bixbyite In2O3 (Ia-3), F on O's site next to N on O's site, charge 0, C1 symmetry / r2SCAN / mean separation of the defect's nitrogen atom from 4 neighbouring indium atoms 2.137 angstrom / mean separation of the defect's fluorine atom from 3 neighbouring indium atoms 2.264 angstrom / net integrated spin magnetization 0 Bohr magnetons